Computed values

DFT (PBEsol) run on In4AuNi7 in P2/m, +3% shear strain between [100] and [010] finished: density of states within about 0.4 eV of the Fermi energy = 0.702 states/eV per atom, energy difference ΔE with respect to the unstrained lattice = 1.509 meV atom⁻¹, shearing stress = 1.101 GPa